Calculated properties

[LAK on r²SCAN geometries] indium zinc oxide (amorphous, 5 In per 1 Zn), In atom (bonded to 6 O; 3.51 Å from the defect) at interstitial H (charge -1; as a hydroxyl; nearest metals Zn at 2.6 Å, In at 2.6 Å, In at 2.7 Å, In at 2.8 Å and In at 2.8 Å) (remark: such values missed their lab check, which had only other elements; a learned potential made the glass; it may ionize in a larger cell; metals trap two of the electrons, and in HSE06 such forms are almost never as stable as charge +1; includes a lasting rearrangement of the glass): quadrupole coupling C_Q of ¹¹⁵In = -115 MHz